Calculated properties

When Cd4SeTe3 (P4/mmm, no. 123) is calculated with HISS, the electronic density of states near the Fermi level (within about 0.2 eV) is 0.185 states/eV per atom. When La3YAs4 (lanthanum yttrium arsenide) (Cmmm, no. 65) is calculated with r2SCAN meta-GGA, the electronic density of states near the Fermi level (within about 0.2 eV) is 0.043 states/eV per atom. When Al5SbAs4 (Immm, no. 71) is calculated with DFT (PBEsol), the electronic density of states near the Fermi level (within about 0.2 eV) is 0.376 states/eV per atom. We ran HSE06 hybrid DFT on Zr2Ta2CN (P3m1, no. 156) and found that its electronic density of states near the Fermi level (within about 0.2 eV) is 0.466 states/eV per atom. We ran rVV10 on Ti2TaNi intermetallic (P4/mmm, no. 123) (on the lattice of Ti2MoNi) and found that its electronic density of states near the Fermi level (within about 0.2 eV) is 1.197 states/eV per atom and its ⟨vF⟩ is 3.245 10⁵ m/s. When ZrTiC2 (P-3m1) is calculated with DFT (PBEsol), the electronic density of states near the Fermi level (within about 0.2 eV) is 0.139 states/eV per atom, the shear modulus (VRH average) is 168.9 GPa, the E_VRH is 412.8 GPa, the C11 is 453.8 GPa, the C12 is 147.2 GPa and the C13 is 152.5 GPa. We ran PBEsol+SOC on Ba2RuRhGe2 (barium ruthenium rhodium germanide) (P-4m2, no. 115) and found that its electronic density of states near the Fermi level (within about 0.2 eV) is 0.587 states/eV per atom. We ran DFT (PBEsol) on CSi4 (Imma) and found that its electronic density of states near the Fermi level (within about 0.2 eV) is 0.145 states/eV per atom. We ran LDA (VWN) on PtTiS2Se2 (P3m1, no. 156) (-3% uniaxial strain along [1-100]) and found that its electronic density of states near the Fermi level (within about 0.2 eV) is 0.195 states/eV per atom. When Ba2Rh intermetallic (Fm-3m, no. 225) (on the lattice of Sr2Rh) is calculated with r2SCAN meta-GGA, the electronic density of states near the Fermi level (within about 0.2 eV) is 0.715 states/eV per atom and the ⟨vF⟩ is 4.501 10⁵ m/s. When RhCu2Al3 intermetallic (Cmmm, no. 65) is calculated with SCAN+rVV10, the electronic density of states near the Fermi level (within about 0.2 eV) is 0.212 states/eV per atom. When NbW2CN2 (Cm) is calculated with r2SCAN meta-GGA, the electronic density of states near the Fermi level (within about 0.2 eV) is 0.303 states/eV per atom, the isotropically averaged Drude plasma energy is 4.595 eV and the orientation-averaged ρλ product is 12.55 10⁻¹⁶ Ω m².